DFT results

Formula; System; Method; Remark; Minimum segregation energy over all sites, relative to a substitutional site in bulk Ir (negative if bound) [eV]
Mn at the Σ3 symmetric tilt boundary with (111) boundary plane and [1-10] tilt axis in fcc Ir; one solute atom per 0.77 nm²; DFT (PBEsol); the same calculation in r2SCAN missed its lab check; -0.10